DFT results

Compound	Symmetry	Case	Theory	Average DOS within approximately ±0.2 eV of the Fermi level [states/eV per atom]	Strain energy [meV/atom]	Uniaxial normal stress (compression negative) [GPa]
WNi4Al3	I4/mmm	-2% uniaxial strain along [001]	r2SCAN+rVV10	0.460	2.300	-3.401